DFT results

Formula, Space group, System, Theory, Result
Ti3Pt3Ge2Sn, "I-4m2, #119", -, r²SCAN, mean atomic volume 18.3 Å3/atom
AlIn2As3, P6322, -, AM05, electronic DOS in a window of about ±0.4 eV centered on the Fermi energy 0.402 states/eV per atom; highest Γ-point phonon frequency of the simulation cell 205.3 cm^-1
AgGdTe2, "P-421m, #113", -, HSE06, net magnetic moment μ 0.00 Bohr magnetons per atom
Ag3ScLuLa, "I4/mmm, #139", -, N12, electronic DOS in a window of about ±0.4 eV centered on the Fermi energy 1.001 states/eV per atom
Cu2Au3V, "P4/mmm, #123", fixed VPd3Cu2 cell, HSE06, calculated band gap Eg 0.00 eV
Mo5Y, "P4/mmm, #123", fixed ScMo5 cell, r²SCAN, electron-phonon resistivity at 300 K 12.7 μΩ cm
CsCl2, "I4/mmm, #139", under uniaxial strain of -1% in the [100] direction, GGA-PBEsol, "lowest ω_opt(Γ) (< 0 if imaginary) 20.01 cm^-1; orientationally averaged electronic relative permittivity εr,∞ 3.231; static refractive index n(0) averaged over directions 1.798"
Al2Ni2RuGe, "I4/mmm, #139", -, GGA-PBEsol, ΔEf -0.52 eV per atom